DFT results

tetragonal Ti2NbCu12 (No. 87) by HSE (remark: doubtful: it includes the strain energy of another functional's geometry) → mixing enthalpy with respect to I4/m NbCu4 and I4/m TiCu4 8.017 meV per atom
tetragonal TiNb2Cu12 (No. 87) by r²SCAN+rVV10 (remark: doubtful: it includes the strain energy of another functional's geometry) → mixing enthalpy with respect to I4/m NbCu4 and I4/m TiCu4 4.170 meV per atom